DFT results

| Formula | Case | Theory | Remark | Result |
|---|---|---|---|---|
| anatase TiO2 (I41/amd) with Zr at 1.56% of the Ti positions and a dopant density of 4.6 × 10²⁰ /cm³ | neutral dopants in a periodic supercell, undoped r2SCAN lattice parameters, without SOC | DFT-r2SCAN | not checked against measurements | number of free charge carriers in the host bands per impurity atom 0.00 |
| 2H-WS2 (P63/mmc) with a substitutional Tc_W density of 7.7×10²⁰ cm⁻³ (4.17% of the W sublattice) | bulk, neutral dopants in a periodic supercell, pristine r2SCAN+rVV10 lattice constants, C2v site symmetry, SOC neglected | TASK on r2SCAN+rVV10 geometries | not checked against measurements; another form is close in energy, and other methods may prefer it; one dopant per cell can't show mixed charge states | number of free charge carriers in the host bands per impurity atom 0.00 |
| InGaZnO4 (R3m) with B on 6.25% of the Ga sites (7.7×10²⁰ cm⁻³) | crystal with Ga and Zn in separate layers, periodic array of neutral dopants, at the undoped r2SCAN lattice, site symmetry m, no spin-orbit coupling | DFT-r2SCAN | not checked against measurements | number of free charge carriers in the host bands per impurity atom 0.00 |
| hexagonal SiC (4H, P6₃mc) with 1.3×10²¹ Cd atoms/cm³ occupying 2.78% of the Si positions | periodic supercell, dopant charge state q = 0, h site next to 4 C, undoped r2SCAN cell parameters, site point group 3m, SOC not included | LAK on r2SCAN geometries | not checked against measurements; another form is close in energy, and other methods may prefer it; one dopant per cell can't show mixed charge states | number of free charge carriers in the host bands per impurity atom 0.00 |
| SiC (polytype 3C, space group F-43m, dopant Pb, Si-site dopant occupancy 3.12%, concentration 1.5×10²¹ cm⁻³) | neutral dopants in a periodic supercell, undoped r2SCAN lattice parameters, without SOC | HSE06 on r2SCAN geometries | not checked against measurements | number of free charge carriers in the host bands per impurity atom 0.00; calculated undoped band-gap energy E_g0 2.223 eV; calculated HOMO–LUMO gap of the doped supercell over the sampled k-points 2.223 eV |
| titanium-doped GeO2 in the rutile (P42/mnm) structure (Ti on 6.25% of Ge sites, 2.2×10²¹ Ti atoms per cm³) | neutral dopants in a periodic supercell, undoped r2SCAN lattice parameters, without SOC | LAK on r2SCAN geometries | not checked against measurements | number of free charge carriers in the host bands per impurity atom 0.00 |
| Zn2SnO4 (P4122) with Mo at 3.1×10²¹ cm⁻³ on 25% of Sn sites | neutral dopants in a periodic supercell, undoped r2SCAN lattice parameters, without SOC | TASK on r2SCAN geometries | not checked against measurements; one dopant per cell can't show mixed charge states | number of free charge carriers in the host bands per impurity atom 0.00 |
| V-doped β-Ga2O3 (C2/m, 1.67% of Ga sites substituted, 6.3×10²⁰ cm⁻³) | neutral dopants periodically arranged on sites with 6-fold oxygen coordination, undoped lattice constants from r2SCAN, SOC omitted | LAK on r2SCAN geometries | not checked against measurements; one dopant per cell can't show mixed charge states | number of free charge carriers in the host bands per impurity atom 0.00 |
| diamond (Fd-3m) with Ge on 1.56% of the C sites (2.8×10²¹ cm⁻³) | periodic array of neutral dopants, at the undoped r2SCAN lattice, no spin-orbit coupling | TASK on r2SCAN geometries | not checked against measurements | number of free charge carriers in the host bands per impurity atom 0.00 |
| GaAs (F-43m) at a substitutional B doping level of 3.4×10²⁰ cm⁻³ (Ga-site dopant fraction x = 1.56%) | neutral dopants in a periodic supercell, undoped r2SCAN lattice parameters, without SOC | TASK on r2SCAN geometries | not checked against measurements | number of free charge carriers in the host bands per impurity atom 0.00 |
| MgZnO2 (Pmc21) with Sb on 12.5% of the Mg sites (2.6×10²¹ cm⁻³) | ordered alloy, periodic array of neutral dopants, at the undoped r2SCAN lattice, site symmetry m, no spin-orbit coupling | HSE06 on r2SCAN geometries | not checked against measurements; the host is distorted throughout the cell; another form is close in energy, and other methods may prefer it; one dopant per cell can't show mixed charge states | number of free charge carriers in the host bands per impurity atom 0.00 |
| 4H-SiC (P63mc) with Mg on 2.78% of the C sites (1.3×10²¹ cm⁻³) | periodic array of neutral dopants, site beside 4 Si (quasi-cubic), at the undoped r2SCAN lattice, site symmetry 1, no spin-orbit coupling | DFT-r2SCAN | not checked against measurements; another form is close in energy, and other methods may prefer it; one dopant per cell can't show mixed charge states | number of free charge carriers in the host bands per impurity atom 0.00 |
| P-4m2 GaAlAs2 doped with 1.4×10²¹ cm⁻³ O (6.25% of the As sites) | ordered alloy, periodic array of neutral dopants, at the undoped r2SCAN lattice, site symmetry mm2, no spin-orbit coupling | DFT-r2SCAN | not checked against measurements; another form is close in energy, and other methods may prefer it; one dopant per cell can't show mixed charge states | number of free charge carriers in the host bands per impurity atom 0.00 |
| S-doped AlN (P63mc, 6.25% of N sites substituted, 3.0×10²¹ cm⁻³) | neutral dopants in a periodic supercell, undoped r2SCAN lattice parameters, without SOC | TASK on r2SCAN geometries | not checked against measurements; one dopant per cell can't show mixed charge states | number of free charge carriers in the host bands per impurity atom 0.00 |
| Sn-doped GaN (P63mc, 2.78% of N sites substituted, 1.2×10²¹ cm⁻³) | neutral dopants in a periodic supercell, undoped r2SCAN lattice parameters, without SOC | DFT-r2SCAN | not checked against measurements; one dopant per cell can't show mixed charge states | number of free charge carriers in the host bands per impurity atom 0.00 |
| C-doped AlN (P63mc, 6.25% of Al sites substituted, 3.0×10²¹ cm⁻³) | neutral dopant array, unrelaxed cell (undoped r2SCAN lattice), site symmetry m, SOC off | TASK on r2SCAN geometries | not checked against measurements; one dopant per cell can't show mixed charge states | number of free charge carriers in the host bands per impurity atom 0.00 |
| hexagonal SiC (4H, P6₃mc) with 3.0×10²¹ O atoms/cm³ occupying 6.25% of the Si positions | charge-neutral periodic doping, quasicubic site bonded to 4 carbon atoms, cell fixed to the undoped r2SCAN lattice, dopant site symmetry m, no spin-orbit interaction | LAK on r2SCAN geometries | not checked against measurements; the structure may be peculiar to so small a cell; another form is close in energy, and other methods may prefer it; one dopant per cell can't show mixed charge states | number of free charge carriers in the host bands per impurity atom 0.00 |
| P-4m2 InAlP2 with 6.8×10²⁰ Ge atoms/cm³ occupying 6.25% of the Al positions | chemically ordered alloy, periodic neutral impurities, r2SCAN lattice of the undoped host, spin-orbit coupling neglected | TASK on r2SCAN geometries | not checked against measurements; one dopant per cell can't show mixed charge states | number of free charge carriers in the host bands per impurity atom 0.00 |
| Ge_Sn-doped Zn2SnO4 (P4122) at 6.25% Sn-site occupancy, 7.7×10²⁰ cm⁻³ | neutral dopants in a periodic supercell, undoped r2SCAN lattice parameters, without SOC | TASK on r2SCAN geometries | not checked against measurements | number of free charge carriers in the host bands per impurity atom 0.00 |
| tungsten-doped GeO2 in the rutile (P42/mnm) structure (W on 6.25% of Ge sites, 2.2×10²¹ W atoms per cm³) | periodic neutral doping, host r2SCAN lattice, site symmetry 2/m 2/m 2/m, without spin-orbit coupling | HSE06 on r2SCAN geometries | not checked against measurements; another form is close in energy, and other methods may prefer it; one dopant per cell can't show mixed charge states | number of free charge carriers in the host bands per impurity atom 0.00 |
| cerium-doped GeO2 in the rutile (P42/mnm) structure (Ce on 4.17% of Ge sites, 1.5×10²¹ Ce atoms per cm³) | periodic neutral doping, host r2SCAN lattice, site symmetry 2/m 2/m 2/m, without spin-orbit coupling | HSE06 on r2SCAN geometries | not checked against measurements; another form is close in energy, and other methods may prefer it | number of free charge carriers in the host bands per impurity atom 0.00; calculated HOMO–LUMO gap of the doped supercell over the sampled k-points 3.981 eV |
| hexagonal SiC (4H, P6₃mc) with 3.0×10²¹ O atoms/cm³ occupying 6.25% of the C positions | periodic dopant array (neutral), hexagonal site, first shell 4 Si, lattice not relaxed for doping (undoped r2SCAN), Cs point group at the site, without SOC | LAK on r2SCAN geometries | not checked against measurements; the structure may be peculiar to so small a cell; another form is close in energy, and other methods may prefer it; one dopant per cell can't show mixed charge states | number of free charge carriers in the host bands per impurity atom 0.00 |